{"compound": "Mg-substituted rutile TiO₂ (8-f.u. supercell, 1 Mg_Ti, 1 oxygen vacancy)", "system": "most stable configuration found, (110)-oriented film, 0% in-plane biaxial strain, Cm symmetry, axes of the ideal rutile cell, a ≤ b", "method": "DFT-LDA", "remark": "not checked against measurements; for one orientation of the dopants; undoped rutile TiO2 comes out much too soft; includes local shifts around the defects", "mean polar displacement of Ti along a [Å]": 0.004, "mean polar displacement of Ti along b [Å]": 0.004, "mean polar displacement of Ti along c [Å]": 0.094}
{"compound": "TiN in the amorphous state", "system": "non-spin-polarized, neighbour cutoff = sum of covalent radii + 0.45 Å", "method": "DFT (r2SCAN)", "remark": "a learned potential made the glass", "mean number of Ti neighbours of N": 5.17, "mean number of N neighbours of Ti": 5.17, "mean number of Ti neighbours of Ti": 10.05}
{"compound": "gas-phase reaction B(CH2Ph)Cl2 → BCl2 + CH2Ph", "method": "PBE0-D3(BJ)", "B-C distance to the leaving ligand in the reactant [Å]": 1.563, "total Wiberg-Mayer bond order to the leaving ligand": 0.98, "relaxed force constant of the bond that breaks [N/m]": 372, "Bader charge on the leaving ligand in the reactant [e]": -0.60, "electronic dissociation energy to unrelaxed fragments [kJ/mol]": 446}
{"compound": "amorphous InGaZnO₄ quenched at 270 K/ps", "system": "O atom (bonded to 2 In and 1 Ga at 1.84 to 2.16 Å), melt-quench model no. 7, without defects", "method": "LAK on r²SCAN geometries", "remark": "such values missed their lab check; a learned potential made the glass", "quadrupole coupling C_Q of ¹⁷O [MHz]": 5.17}